First-principles data

With r2SCAN, we obtain for PbReO4Cl [Pmn21] an electron occupation of the 6s subshell per lead atom of 1.9, a DOS-weighted average of E − E_VBM over occupied Pb 6s states of -5.20 eV, an electron occupation of the 6p subshell per lead atom of 0.8, a DOS-weighted average of E − E_VBM over occupied Pb 6p states of -2.68 eV, an electron occupation of the 5d subshell per rhenium atom of 3.9 and a DOS-weighted average of E − E_VBM over occupied Re 5d states of -4.76 eV.
Calculations on cubic CoF₂ [Fm3̄m] with r²SCAN+U yield an electron occupation of the 3d subshell per cobalt atom of 7.1, a DOS-weighted average of E − E_VBM over occupied Co 3d states of -1.91 eV, an electron occupation of the 2p subshell per fluorine atom of 5.7 and a DOS-weighted average of E − E_VBM over occupied F 2p states of -3.66 eV.
Calculations on tetragonal TiCu₄Zn₅ [P4/mmm] with r2SCAN yield an electron occupation of the 3d subshell per titanium atom of 3.2, an E_F-referenced center of mass of the occupied Ti 3d partial DOS of -1.53 eV, an electron occupation of the 3d subshell per copper atom of 9.8, an E_F-referenced center of mass of the occupied Cu 3d partial DOS of -3.38 eV, an electron occupation of the 3d subshell per zinc atom of 10 and an E_F-referenced center of mass of the occupied Zn 3d partial DOS of -7.62 eV.
Calculations on orthorhombic CsNaAg₂Cl₄ [I222] with r²SCAN+rVV10 yield an electron occupation of the 5p subshell per cesium atom of 6.0, a DOS-weighted average of E − E_VBM over occupied Cs 5p states of -7.19 eV, an electron occupation of the 4d subshell per silver atom of 9.8, a DOS-weighted average of E − E_VBM over occupied Ag 4d states of -2.76 eV, an electron occupation of the 3p subshell per chlorine atom of 5.7 and a DOS-weighted average of E − E_VBM over occupied Cl 3p states of -2.72 eV.
With r2SCAN, we obtain for monoclinic Zr₃Co₄As₄ [Pm] an electron occupation of the 4d subshell per zirconium atom of 3.2, an E_F-referenced center of mass of the occupied Zr 4d partial DOS of -2.94 eV, an electron occupation of the 3d subshell per cobalt atom of 7.9, an E_F-referenced center of mass of the occupied Co 3d partial DOS of -2.18 eV, an electron occupation of the 4s subshell per arsenic atom of 1.5 and an E_F-referenced center of mass of the occupied As 4s partial DOS of -12.22 eV.
Calculations on Li2PbGeO4 [Pmn21] with r2SCAN yield an electron occupation of the 4p subshell per germanium atom of 1.0, a DOS-weighted average of E − E_VBM over occupied Ge 4p states of -4.16 eV, an electron occupation of the 2p subshell per oxygen atom of 5.1 and a DOS-weighted average of E − E_VBM over occupied O 2p states of -2.58 eV.
With r²SCAN+U, we obtain for rhombohedral CaCrTi(PO₄)₃ [R3c] an electron occupation of the 3d subshell per chromium atom of 4.0, a DOS-weighted average of E − E_VBM over occupied Cr 3d states of -2.13 eV, an electron occupation of the 3d subshell per titanium atom of 1.9, a DOS-weighted average of E − E_VBM over occupied Ti 3d states of -4.67 eV, an electron occupation of the 3p subshell per phosphorus atom of 1.0 and a DOS-weighted average of E − E_VBM over occupied P 3p states of -5.78 eV.
Calculations on elpasolite Cs₂AgBiCl₆ with r²SCAN+rVV10 yield an electron occupation of the 6p subshell per bismuth atom of 1.9, an electron occupation of the 3p subshell per chlorine atom of 5.6 and a DOS-weighted average of E − E_VBM over occupied Cl 3p states of -2.92 eV.